Simulation summary

[DFT-HSE06] monoclinic hafnium oxide, N(O), O site type: 4 × Hf at mean 2.20 Å, spin polarization 1 μB at q = 0 and 0 μB at q = -1, metastable minimum used for q = 0 (remark: one charge is never the lowest (negative U)): transition level above valence band (0/-1) = 1.46 eV, transition level below conduction band (0/-1) = 4.26 eV
[r²SCAN ΔSCF] In-Ga-Zn oxide (amorphous, 2:1:1 metal atomic ratio), metal atom (of those within 4 Å) whose 1s level changes most at interstitial H (charge +1) (remark: not checked against measurements; a learned potential made the glass; some sites aren't minima in HSE06; some sites include a lasting rearrangement of the glass): scatter (1σ) of the core-level Zn 2p binding-energy shift (over 6 sites where that is Zn) = 0.21 eV
[DFT-r2SCAN] amorphous Ga-Zn mixed oxide with a molar Ga-to-Zn ratio of 1:5, Zn atom (bonded to 4 O at 1.95 to 2.18 Å), pristine, quenched model 2 (remark: such values missed their lab check; a learned potential made the glass): quadrupole coupling C_Q of ⁶⁷Zn = 20.4 MHz, field-gradient asymmetry η = 0.10
[rev-vdW-DF2//r²SCAN+rVV10] pristine Ru(0001), reaction Ru(EtCp)(NC4H4) → C11H12NRu* + H* (by C-H scission; Ru(EtCp)(NC4H4) = (ethylcyclopentadienyl)(pyrrolyl)ruthenium) at a full inhibitor layer of acetic acid (bound by AcOH → C2H3O2* + ½ H2; 7.6 per nm²), 1.57 nm² supercell (remark: not checked against measurements; an inhibitor lifts off the surface, over an unknown barrier; from a constrained structure, not a true saddle; includes a rearrangement of the surface; the inhibitors move aside, over an unknown barrier): transition-state energy (relative to the separated reactants) = 5.82 eV, activation barrier (from the adsorbed state) = 6.28 eV, shift of the transition-state energy by the inhibitor (inhibited less uninhibited surface, each at its best site) = 8.89 eV
[PBEsol ΔSCF on HSE06 geometries] Si(110)/SiO2/HfO2 stack, mean line of the regular Si atoms inside the amorphous SiO2 on the channel's lower face in a stack (remark: one small model of the interface; the frozen core made Si's shifts 12% too large in test molecules; includes this model's interface dipole): core-level Si 2p binding-energy shift (relative to the mean line inside the Si) = 3.05 eV
[LAK on r²SCAN geometries] amorphous InGaZnO4 (cooled at 270 K/ps), O atom (of those within 4 Å) whose 1s level changes most at an O vacancy (charge +2) (remark: such values missed their lab check; a learned potential made the glass; some sites aren't minima in HSE06; some sites include a lasting rearrangement of the glass): size of the quadrupole coupling C_Q of ¹⁷O (mean over the 6 sites where it's bonded to 1 In and 2 Ga) = 5.18 MHz, size of the quadrupole coupling C_Q of ¹⁷O (mean over the 5 sites where it's bonded to 1 In, 1 Ga and 2 Zn) = 2.91 MHz
[PBEsol on r²SCAN+rVV10 geometries] free-standing Hf0.5Zr0.5O2 slab (parent phase: tetragonal P42/nmc, orientation: (112), cation layers: 8), indices based on a 3.6 × 3.6 × 5.2 Å unit cell, layered Hf/Zr ordering, 5 adsorbed H2O per face, 37 Å² surface cell (remark: not checked against measurements): energy of the crystal that it was cut from relative to the bulk monoclinic (P21/c) phase = 106.6 meV per cation
[CCSD(T)//ωB97X-D3(BJ)] the gas-phase dissociative ionization e⁻ + RuBr → Ru⁺ + Br + 2 e⁻ (remark: not checked against measurements; includes a large, rough spin-orbit shift; an atom's spin-orbit lowering may be too small): thermochemical threshold energy at 0 K = 10.39 eV